r2SCAN+rVV10 with HSE06 band edges gives tetragonal ZrO2 (001) covered by SrBi2Ta2O9 (100) a band offset VBM(SrBi2Ta2O9) − VBM(ZrO2) of 0.38 eV and a band offset CBM(SrBi2Ta2O9) − CBM(ZrO2) of -1.58 eV.

r2SCAN+rVV10 with HSE06 band edges predicts that WO3 (001) covered by Cu2CdSnS4 (001) has a band offset VBM(Cu2CdSnS4) − VBM(WO3) of 1.49 eV and a band offset CBM(Cu2CdSnS4) − CBM(WO3) of 0.90 eV.

r2SCAN+rVV10 with HSE06 band edges predicts that C2/m As2Te3(001) on P21/m Zn3Mo2O9(001) has a band offset VBM(As2Te3) − VBM(Zn3Mo2O9) of 2.12 eV and a band offset CBM(As2Te3) − CBM(Zn3Mo2O9) of -1.62 eV.

r2SCAN+rVV10 with HSE06 band edges predicts that Pnma SrCaSn(100) on P42/mnm MgF2(101) has a band offset VBM(SrCaSn) − VBM(MgF2) of 7.77 eV and a band offset CBM(SrCaSn) − CBM(MgF2) of -1.24 eV.

r2SCAN+rVV10 with HSE06 band edges predicts that MoO3 (100) covered by V2MoO8 (010) has a band offset VBM(V2MoO8) − VBM(MoO3) of 1.92 eV and a band offset CBM(V2MoO8) − CBM(MoO3) of 0.66 eV.

r2SCAN+rVV10 with HSE06 band edges gives Amm2 BaTiO3(010) on Pnma LaCrO3(100) a band offset VBM(BaTiO3) − VBM(LaCrO3) of -0.85 eV and a band offset CBM(BaTiO3) − CBM(LaCrO3) of -1.74 eV.

r2SCAN+rVV10 with HSE06 band edges predicts that YOF (0001) covered by InBr (010) has a band offset VBM(InBr) − VBM(YOF) of 2.96 eV and a band offset CBM(InBr) − CBM(YOF) of -2.39 eV.

r2SCAN+rVV10 with HSE06 band edges predicts that PbTe (100) covered by TiNb3O6 (11-20) has a band offset VBM(TiNb3O6) − VBM(PbTe) of -0.82 eV.

r2SCAN+rVV10 with HSE06 band edges predicts that BaZrO3 (110) covered by La2Zr2O7 (110) has a band offset VBM(La2Zr2O7) − VBM(BaZrO3) of 0.02 eV and a band offset CBM(La2Zr2O7) − CBM(BaZrO3) of 0.89 eV.

r2SCAN+rVV10 predicts that F-43m AlP(100) on I-42d ZnGeP2(100), fit 3 (remark: not checked against measurements) has a band offset VBM(AlP) − VBM(ZnGeP2) of -0.68 eV and a band offset CBM(AlP) − CBM(ZnGeP2) of -0.20 eV.

r2SCAN+rVV10 gives F-43m InAs(110) on P-4m2 CdZnTe2(100) [zincblende (110)], fit 2 (remark: not checked against measurements) a band offset VBM(InAs) − VBM(CdZnTe2) of -0.05 eV and a band offset CBM(InAs) − CBM(CdZnTe2) of -1.14 eV.

r2SCAN+rVV10 with HSE06 band edges predicts that InGaAs2 (001) [zincblende (100)] covered by AgBr (100) has a band offset VBM(AgBr) − VBM(InGaAs2) of -1.41 eV and a band offset CBM(AgBr) − CBM(InGaAs2) of -0.03 eV.